Calculated properties

Sr<sub>2</sub>CaMoO<sub>6</sub> (R3, No. 146) | r2SCAN | E<sub>f</sub> -2.85 eV atom⁻¹
AgAl2Cl7 (P2/c) | r2SCAN+rVV10 | E<sub>f</sub> -1.58 eV atom⁻¹
sodium metavanadate (NaVO<sub>3</sub>) (Pnma, No. 62) | PBE | E<sub>f</sub> -2.31 eV atom⁻¹ [experimental value: NaVO3 (monoclinic, C2/c): formation enthalpy = -1145 kJ/mol (298 K)]
silver chromium diselenide (AgCrSe<sub>2</sub>) (P6<sub>3</sub>mc, No. 186) | BEEF-vdW | E<sub>f</sub> -0.39 eV atom⁻¹
LiSi2N3 (Cc) | r2SCAN | E<sub>f</sub> -1.23 eV atom⁻¹
UPtSi (Cmcm, No. 63) | r2SCAN | E<sub>f</sub> -0.92 eV atom⁻¹
Ce2Re3Si5 (P4/mnc) | r2SCAN | E<sub>f</sub> -0.62 eV atom⁻¹
La<sub>2</sub>GeI<sub>2</sub> (R-3m, No. 166) | rev-vdW-DF2 | E<sub>f</sub> -1.30 eV atom⁻¹
MnO(OH) (Pnma) | r2SCAN | E<sub>f</sub> -1.70 eV atom⁻¹ [experimental value: MnO(OH) (monoclinic, P21/c): formation enthalpy = -577 kJ/mol (298 K)]
Zr<sub>4</sub>CdSi<sub>2</sub> (Cmmm, No. 65) | r2SCAN | E<sub>f</sub> -0.41 eV atom⁻¹
Tl<sub>6</sub>MgO<sub>4</sub> (R3, No. 146) | r2SCAN+rVV10 | E<sub>f</sub> -0.99 eV atom⁻¹
titanium dioxide(B) | HSE06 | E<sub>f</sub> -3.21 eV atom⁻¹ [experimental value: TiO2 (phase not stated): formation enthalpy = -944 kJ/mol (298 K)]